{"formula": "cubic Ga1 Mg6 Zn1", "sg": "Pm-3", "xc": "MS-PBEl", "formation energy [eV per atom]": -0.03}
{"formula": "tetragonal Ag1 Si3 Sr1", "sg": "I4mm", "xc": "HSE06", "remark": "doubtful: it includes the strain energy of another functional's geometry", "formation energy [eV per atom]": -0.15}
{"formula": "tetragonal B2 Ge1 Mg1 N4", "sg": "I-42m", "xc": "PET-OMat-S (machine-learned potential)", "formation energy [eV per atom]": -0.50}
{"formula": "tetragonal Al1 In1 La2", "sg": "P4/mmm", "xc": "r²SCAN", "formation energy [eV per atom]": -0.51}